Simulation summary

r2SCAN+rVV10 gives one Sb atom on free-standing pristine monolayer 1T-ZrS2 (at its deepest site) (remark: the spin state depends on the k-mesh) a Hirshfeld moment of Sb of 1.74 μB and a net spin moment of 3 μB.